Simulation summary

Within MACE-MPA-0 (machine-learned potential), Rh3CuTi4 (P4/mmm) is found to have a volume per atom of 14.9 Å^3/atom.
SrLa2ZrO6 (R3) was studied in PBEsol, where its elastic Debye temperature θ_D equals 378.4 K.
Within r²SCAN, CdZn4Se4Te (Imm2) is found to have an effective mass of electrons of 0.11 m₀.
CdGaSbS (R3m) (biaxially strained by -2.4% in the (11-20) plane) was studied in r²SCAN, where its strain energy equals 11.37 meV/atom and its direction-averaged in-plane stress σ_ip (positive for tension) equals -2.704 GPa.